Computed values

ZrTi2Co2 (space group Cmc21) by r²SCAN -> Fermi-level density of states 0.86 per eV per atom
Ba2Au3Al (space group Pmm2) by r²SCAN -> Fermi-level density of states 0.58 per eV per atom
Mg14HfSb (space group Amm2) by r²SCAN -> Fermi-level density of states 0.46 per eV per atom
Tb2Cu2In (space group P4/mbm) by r²SCAN -> Fermi-level density of states 0.73 per eV per atom
Au8In2Ga (space group Immm) by r²SCAN -> Fermi-level density of states 0.28 per eV per atom
Ti3Fe3N (space group Fd-3m) by r²SCAN -> Fermi-level density of states 0.47 per eV per atom
YCu2Ge2 (space group I4/mmm) by r²SCAN -> Fermi-level density of states 0.22 per eV per atom
Mn2FeC (space group P21/c) by r²SCAN -> Fermi-level density of states 0.49 per eV per atom
Rb3Sr(BO3)2 (space group P-3m1) by r²SCAN -> Fermi-level density of states 0.46 per eV per atom
LuV2Al20 (space group Fd-3m) by r²SCAN -> Fermi-level density of states 0.34 per eV per atom
Ag3Au3Sn2 (space group C2/m) by r²SCAN -> Fermi-level density of states 0.29 per eV per atom
SrPtAs (space group I41md) by r²SCAN -> Fermi-level density of states 0.36 per eV per atom
YPt4GaAl2 (space group R-3m) by r²SCAN -> Fermi-level density of states 0.20 per eV per atom
Sr3Zn4 (space group Cmcm) by r²SCAN -> Fermi-level density of states 0.69 per eV per atom
Ba3Mg4In4 (space group Immm) by r²SCAN -> Fermi-level density of states 0.50 per eV per atom
La2PdAl (space group R3m) by r²SCAN -> Fermi-level density of states 0.93 per eV per atom
Ta4Ru2N (space group Fd-3m) by r²SCAN -> Fermi-level density of states 0.28 per eV per atom
Ba2Mg2Zn15 (space group R-3m) by r²SCAN -> Fermi-level density of states 0.39 per eV per atom
PdPtZn6 (space group P4/mmm) by r²SCAN -> Fermi-level density of states 0.27 per eV per atom
La2RuIr3Si4 (space group P-4m2) by r²SCAN -> Fermi-level density of states 0.29 per eV per atom
Sc4CoNi2Rh (space group R-3m) by r²SCAN -> Fermi-level density of states 0.62 per eV per atom
Sr2Cu3Si (space group Pmm2) by r²SCAN -> Fermi-level density of states 0.59 per eV per atom
Mn2As3 (space group R-3c) by r²SCAN -> Fermi-level density of states 0.35 per eV per atom
Sc3MnGa2 (space group Cmmm) by r²SCAN -> Fermi-level density of states 0.72 per eV per atom